{"compound": "alpha-quartz SiO2(0001) bearing 9.7 geminal silanol groups per square nanometer", "system": "surface O atom (bonded to H and Si, and to In of the adsorbate; donating an H bond to O; 0.2 Å below the adsorbate-free surface's top heavy atom) beside intact adsorbed InMe3, coverage 0.70 per nm²", "method": "r2SCAN ΔSCF on r2SCAN+rVV10 geometries", "remark": "its lab check passed, but had no case like this", "O 1s core-electron binding energy (CEBE) from the adsorbate-free substrate's vacuum level on a scale anchored to one measured line [eV]": 538.25, "O 1s CLS relative to the substrate component [eV]": 0.24, "initial-state O 1s chemical shift referenced to the substrate signal [eV]": 0.20, "final-state contribution to the O 1s core-level shift relative to the substrate peak [eV]": 0.04}